Simulation summary

We ran r²SCAN+rVV10 on Fm-3m Cu(110) on P3121 GeO2(10-11) and found that its minimum atom–atom distance between film and substrate is 2.02 Å and its interfacial dipole is -0.868 eV.
We ran r²SCAN+rVV10 on Fm-3m Ca(100) on Im-3 IrP3(100) and found that its minimum atom–atom distance between film and substrate is 2.73 Å and its interfacial dipole is -2.50 eV.
We ran r²SCAN+rVV10 on P63/mmc Ta2AlC(0001) on P213 ZrOS(110) and found that its minimum atom–atom distance between film and substrate is 2.29 Å and its interfacial dipole is 0.726 eV.
When a film of In(101) on ThSe2(001) is calculated with r²SCAN+rVV10, the minimum atom–atom distance between film and substrate is 2.77 Å and the interfacial dipole is -0.177 eV.